According to HISS, a Ga dangling bond with N_3 back-bonding and an added S, near the SiO2/GaN interface on the polar faces (0.7 Å deep in GaN, interface 1, Ga-face (0001) GaN/SiO2) (remark: one site in one model; the site was built around H, so may be tight; a lower structure may be missing; the passivant also bonds to other atoms; not checked against measurements) has a binding energy Eb referenced to an isolated S atom, positive for a bound state, with the defect charge unchanged at +1 of 2.59 eV, a binding energy Eb referenced to an isolated S atom, positive for a bound state, with the defect charge unchanged at 0 of 3.48 eV, a binding energy Eb referenced to an isolated S atom, positive for a bound state, with the defect charge unchanged at -1 of 5.72 eV, an Eb vs. free S atom (EF = Ev + Eg/2 in GaN, > 0 if bound) of 2.59 eV and an energy cost of removing the bound S as a free atom with EF at the conduction band edge of GaN of 5.36 eV.
According to PBEsol on rescaled r2SCAN geometries, a free-standing (001) slab, 2.95 nm thick, of NbAs (space group I41md, tetragonal) (at 300 K, transport along the less conducting in-plane <100> axis, 20 atomic planes, top and bottom surfaces differ, upper one terminated by Nb) (remark: not checked against measurements) has a G_ball/W of 8.89 G₀/nm, an area-normalized ballistic conductance of 0.236 ×10¹⁵ S/m², a Sharvin conductance per unit area relative to the bulk value of 4.34, a conductivity relative to bulk at the same constant relaxation time of 3.22 and a majority-spin fraction of the ballistic conductance of 49 %.
At the one-shot HSE06 on r2SCAN+rVV10 orbitals and geometries level, a freestanding (111)-oriented HfO2 thin film 6 cation layers thick, cut from the ferroelectric orthorhombic Pca2_1 phase (polar axis c, with 1 × (OH⁻ added on the positive face and H⁺ added on the negative face), doped with 1 Ti for Hf per 45 Å² cell, dopants in the outermost cation layer at the polarization's positive face) (remark: the same calculation in r2SCAN+rVV10 missed its lab check) shows a segregation energy ΔE_seg with respect to the slab's middle layers (negative values favour segregation) of -0.395 eV per Ti.
According to r2SCAN meta-GGA, an interstitial C atom in MoN (space group Pnma, orthorhombic) (another low-energy site, C takes the site of one N and kicks it out, C with 6 Mo neighbors and 0.07 Å from the nearest ideal N site, host N off-lattice) has a q_Bader(C) of -1.36 e and a Bader atomic volume of carbon of 9.1 Å³.
According to DFT (PBEsol), the F adatom on the (100) surface of TiN (space group Fm-3m, cubic) (step-site F bonded to 1 step-edge Ti plus 1 step-bottom Ti, non-reconstructed (501) slab, steps ∥ [010], 10.5 Å terraces, 8.4 Å of step per adsorbate) has a height h above the ideal (unrelaxed) step edge of -0.02 Å, a signed horizontal distance from the ideal, unrelaxed step edge (downhill positive) of 1.89 Å and a nearest F–Ti separation of 2.04 Å.
At the RPBE ΔSCF on r2SCAN+rVV10 geometries level, a Co atom (in C6H5CoO; bonded to 6 C, and to 4 Cu of the surface) of the adsorbed product of the step CoCp(CO)2 → Co(C5H5)(CO)* + CO* on bare Cu(110) (coverage 0.93 per nm²) (remark: its lab check passed, but had no case like this; its calibration, in a metal, may not carry over; the product may have lower forms; less sure for a transition metal in a compound) shows a Co 2p3/2 core-level binding energy relative to EF (calibrated against one experimental peak) of 778.45 eV.
According to ωB97M-V with measured sublimation enthalpies and rev-vdW-DF2's formation energy of the solid, the reaction 3 MoF5(g) + 6 SiH3CH3(g) → Mo3Si(s) + 5 SiF3CH3(g) + 9 H2(g) + CH3(g) (remark: this method missed its lab check) has a ΔH_298K for the reaction of -22.58 eV.
At the HSE06 on r2SCAN geometries level, an O atom (bonded to 3 Ga; 2.80 Å from the defect) at an O vacancy holding two H (charge 0; as two H on metals; the missing O was bonded to 3 Ga and 1 Zn; nearest metals Ga at 1.7 Å, Ga at 2.0 Å, Ga at 2.4 Å, Zn at 2.7 Å and Ga at 3.5 Å) in amorphous In-Ga-Zn oxide (In:Ga:Zn = 1:4:1) (remark: such values missed their lab check; a learned potential made the glass) shows a C_Q (e²qQ/h) of ¹⁷O of 3.30 MHz.
At the HSE06 hybrid DFT level, Mo on the Ti site in tetragonal SrTiO3 (charge +1, spin 1/2, about C1 symmetry, nucleus: O with 1 Mo at 1.89 Å, 1 Ti at 2.10 Å and 2 Sr at 2.72 to 2.73 Å, 1.89 Å from the atom with the most spin) (remark: some of the distortion may be the host's own) shows an isotropic ¹⁷O hyperfine constant A_iso of 2.74 MHz, a ¹⁷O dipolar hyperfine coupling T (A∥ = a_iso + 2T) of -1.46 MHz, a CQ(¹⁷O) of -0.54 MHz, a quadrupolar asymmetry parameter ηQ of 0.38, a local spin population from Voronoi analysis of -0.014 electrons and a net s-electron spin within the atom's projector augmented-wave sphere of -0.001 electrons.
At the HSE06 on r2SCAN+rVV10 geometries level, ZB Al0.75Sc0.25N containing 4.17% magnesium and 4.17% hafnium (cation basis) (unstressed, disorder represented by a single Al32Sc12Hf2Mg2N48 quasirandom cell) (remark: not checked against measurements) shows a total energy difference with respect to the wurtzite phase of 119.7 meV per formula unit.
At the PBE0-D3(BJ)/SMD//B3LYP-D4 level, aqueous-phase Si–N bond scission by H3PO4 + H3O⁺ in the SiCN model cluster Si(CH3)(OH)2-NHSiH3 (associative reaction path, 1 M etchant as a preformed complex, 3 added explicit waters) (remark: this method missed its lab check; ωB97M-V's Si-N barriers are far below those from measured etch rates) shows a Δ‡G at 25 °C (greatest increase from the reactants or any preceding local minimum) of 40.2 kJ/mol and a base-10 logarithm of the per-bond Eyring rate in s⁻¹ at 25 °C and a pre-associated etchant concentration of 1 mol L⁻¹ of 5.8.
At the PBEsol at r2SCAN's lattice level, interstitial Li in wurtzite GaN (space group P63mc) (charge +1, C3v symmetry, local vibrational mode: the highest of 2, 2-fold degenerate, in a phonon gap) (remark: its lab check passed, but had no case like this) shows a harmonic vibrational frequency of 506 1/cm.
According to r2SCAN with HSE06 band edges, a substitutional Ce atom in diamond-cubic Ge (space group Fd-3m, cubic) (remark: an unsure finite-size correction; spin-orbit coupling matters here, and is left out; less sure for a partly filled d or f shell; not converged with the cell's size; this method missed its lab check) has a transition level (-/+) above Ev of 0.17 eV and a transition level (-/+) below Ec of 0.59 eV.
According to LAK on r2SCAN+rVV10 geometries, R3m γ-InSe with 2% Br_Se (Br concentration 3.4×10²⁰ cm⁻³) (layered bulk, periodic neutral impurities, site with 3 In neighbors in the layer's upper half (z), cell held at the host r2SCAN+rVV10 lattice, point group 3m at the dopant, SOC neglected) (remark: the same calculation in HSE06 missed its lab check; another form is close in energy, and other methods may prefer it) has a ΔEBM (pristine host, rigid-band model, equal electron density) of 0.696 eV, a m*e,opt of the undoped host in the RBA at matched carrier density of 0.321 m0 and a ħω_p (unscreened, undoped host in the RBA, equal electron density) of 1.21 eV.
At the r2SCAN on r2SCAN+rVV10 geometries level, an N atom (in C6H19HfN3; bonded to H, 2 C and Hf; donating an H bond to O) of reacted Hf(NMe2)4 (split into C6H19HfN3 (with H from the slab, on Hf and O) and C2H7N (with H from the slab, with no bond to the surface)) on hydroxylated monoclinic HfO2(-111) slab carrying 2.3 terminal OH groups, 2.3 bridging OH groups and 2.3 H2O molecules per square nanometer of surface (0.76 nm⁻² coverage) (remark: other products may be lower) shows a Bader atomic charge q(N) in the electronic ground state of -1.22 e, a final-state Bader charge of N, including the core-hole charge of -1.20 e and a ΔN_Bader of the adsorbate (core-hole state minus ground state, overestimates charge transfer) of 0.18.
At the transition-state theory on r2SCAN+rVV10 level, the etch step (*CH2)SiF3 + HCl(g) → *CH3 + SiClF3(g) (HCl breaking the last Si-C back bond) on hydroxylated α-cristobalite SiO2(101) (4.9 OH/nm², single silanols) (computational cell spanning 1.63 nm² in the surface plane) (remark: this method missed its lab check on barriers) shows a base-10 logarithm of the reaction rate in s⁻¹ per unoccupied site, starting from the gaseous reactant at 1 Torr and 25 °C of -24.9, a base-10 logarithm of the reaction rate in s⁻¹ per unoccupied site, starting from the gaseous reactant at 1 Torr and 250 °C of -13.3, a base-10 logarithm of the reaction rate in s⁻¹ per unoccupied site, starting from the gaseous reactant at 1 Torr and 600 °C of -7.1, a log10 of the rate constant in s⁻¹ for reaction from the adsorbed state at 25 °C of -22.1, a log10 of the rate constant in s⁻¹ for reaction from the adsorbed state at 250 °C of -7.6 and a log10 of the rate constant in s⁻¹ for reaction from the adsorbed state at 600 °C of 0.0.